* CdNiF<sub>4</sub> [No. 65]: DFT (r2SCAN) (remark: doubtful) hole mass (harmonic mean over directions) 9.303 m_e
* Zr4SnC2Sb [P-6m2], neutral Zr vacancy (site 2 of 2), 32-atom cell, from the pure elements: PET-OMat-S (machine-learned potential) formation energy 4.20 eV
* VAl<sub>5</sub> [No. 182], (10-10) face, film thickness 8.4 Å: DFT (r2SCAN) density of states within about 0.2 eV of the Fermi level 0.481 states/eV per atom, spin polarisation near the Fermi level -7.60 %, largest spin moment on one atom 2.530 μB
* HfTi3Al2 [P-3m1]: SOGGA bulk modulus 122 GPa
* HfSi2 [C2/c], Sb substituting for Si (next to 4 Hf and 4 Si), 1 in 20: r²SCAN+D3(BJ)-ATM+SOC density of states within about 0.4 eV of the Fermi level 0.287 states/eV per atom
* In<sub>3</sub>GaAsSb<sub>3</sub> [No. 160], (11-20) face, film thickness 6.7 Å: hybrid DFT (HSE06) ionization potential 5.01 eV
* Ti<sub>8</sub>Ta<sub>6</sub>Al [No. 148]: DFT (PBEsol) density of states within about 0.4 eV of the Fermi level 1.238 states/eV per atom, shear modulus (Hill average) 37.55 GPa, Young's modulus (Hill average) 103.7 GPa, elastic constant C11 203.1 GPa, elastic constant C12 116.0 GPa, elastic constant C13 120.9 GPa
* Cs<sub>2</sub>IrPdO<sub>6</sub> [No. 164], neutral O vacancy (V<sub>O</sub>), 30-atom supercell: r²SCAN+D3(BJ) (remark: not the ground state) net spin moment of the cell 7 μB, largest spin moment on one atom 1.226 μB
* MgTi<sub>2</sub>C [No. 194], (11-20) face, film thickness 7.7 Å: DFT (r2SCAN) mean distance to the nearest neighbour 2.284 Å, distance between the film's outermost nuclei 6.081 Å, shortest distance between two atoms 1.970 Å
* InGaS<sub>2</sub>Se [No. 36], 2D form, 2-layer stack: SCAN+rVV10 ionization potential 6.74 eV
* HfCo<sub>4</sub>As<sub>2</sub> [No. 136], Si dopant on an As site (Si<sub>As</sub>), sublattice concentration 1/8: PBEsol+DMFT largest lasting moment of a d shell in the paramagnet 0.402 μB, largest instantaneous moment of a d shell 1.468 μB
* SnN2 [Pa-3]: PET-MAD-S 1.6 (machine-learned potential) formation energy 0.30 eV/atom
* TaPd<sub>2</sub> [No. 71], Pt dopant on a Pd site (Pt<sub>Pd</sub>), sublattice concentration 1/18: BLYP density of states within about 0.4 eV of the Fermi level 0.582 states/eV per atom
* Cr3Si-type triniobium aluminide: hybrid DFT (HSE06) density of states within about 0.4 eV of the Fermi level 1.027 states/eV per atom
* BaPtPdIn<sub>2</sub> [No. 129], (100) face, film thickness 4.7 Å: hybrid DFT (HSE06) (remark: doubtful) density of states within about 0.2 eV of the Fermi level 0.380 states/eV per atom
* ScZr<sub>3</sub>S [No. 221]: DFT (PBEsol) bulk modulus 110 GPa
* chalcopyrite magnesium silicon diphosphide, Nb dopant on a Mg site (Nb<sub>Mg</sub>), sublattice concentration 1/10: r²SCANh (remark: doubtful: the moment doesn't fit the electron count, so bands are partly filled on this k-mesh) calculated widest gap near the Fermi level 0.828 eV, calculated gap between filled and empty levels 0.000 eV, net spin moment of the cell 1.25 μB, largest spin moment on one atom 0.752 μB [expt.: undoped MgSiP2 (chalcopyrite, I-42d): band gap = 2.03 eV (298 K, pseudodirect, E perpendicular to c, photoconductivity)]
* TiFeP [No. 189], (10-10) face, film thickness 15.3 Å: DFT (r2SCAN) (remark: doubtful) work function 3.65 eV
* Hf<sub>3</sub>ZrMo<sub>4</sub>Si<sub>4</sub> [No. 6]: hybrid DFT (HSE06) density of states within about 0.4 eV of the Fermi level 0.334 states/eV per atom
* half-Heusler TiIrAs [F-43m], (110) surface, 8.3 Å film: DFT (PBEsol) surface energy 1.97 J/m2
* Ni6SbTe2 [I4mm], (100) surface, 5.6 Å film: BEEF-vdW calculated band gap 0.00 eV
* Nb<sub>4</sub>InC<sub>2</sub>Se [No. 187], (11-20) face, film thickness 8.1 Å: DFT (r2SCAN) mean distance to the nearest neighbour 2.310 Å, distance between the film's outermost nuclei 7.617 Å, shortest distance between two atoms 2.059 Å
* Bi<sub>2</sub>In<sub>2</sub>Sb<sub>2</sub>Te<sub>9</sub> [No. 8], 2D form, 2-layer stack: r²SCAN+D3(BJ) cleavage energy 0.32 J/m2
* RhPt2Zn3 [P4/mmm]: vdW-DF3-opt2 (remark: doubtful: it includes the strain energy of another functional's geometry) formation energy -0.49 eV/atom
* Ni2CuSb [Fm-3m], (110) surface, 10.4 Å film: DFT (PBEsol) surface energy 1.21 J/m2
* cristobalite-type PNO [No. 24], neutral native O interstitial (O<sub>i</sub>), supercell size: 48 atoms, reference: pure elements: MACE-MPA-0 (machine-learned potential) formation energy 1.26 eV
* Ti<sub>3</sub>NbC<sub>2</sub>N<sub>2</sub> [No. 160], (11-20) face, film thickness 7.6 Å: vdW-DF3-opt1 density of states within about 0.2 eV of the Fermi level 0.443 states/eV per atom
* V<sub>3</sub>CoNi<sub>2</sub>Si<sub>3</sub> [No. 156], (11-20) face, film thickness 3.7 Å: DFT (r2SCAN) (remark: doubtful) magnetic moment 0.24 μB/atom
* La<sub>3</sub>Ag<sub>2</sub>Al<sub>7</sub> [No. 166], Pb dopant on an Ag site (Pb<sub>Ag</sub>), sublattice concentration 1/8: hybrid DFT (HSE06) density of states within about 0.4 eV of the Fermi level 0.294 states/eV per atom
* Mn2Fe2Co [R-3m], (10-11) surface, 6.3 Å film: DFT (PBEsol) (remark: doubtful) magnetic moment 1.28 μB/atom
* VCr, (010) film, about 10 Å thick ({110} on the underlying cubic axes): vdW-DF3-opt2 work function 5.07 eV
* Nb<sub>2</sub>Pt<sub>2</sub>SeS<sub>3</sub>Te<sub>4</sub>, 2D form: DFT (r2SCAN) mean distance to the nearest neighbour 2.524 Å, height between the outermost atoms 3.593 Å, lattice constant a 7.253 Å, lattice constant b 12.38 Å, mean distance from Se to its 3 nearest neighbours 2.543 Å, mean distance from S to its 3 nearest neighbours 2.472 Å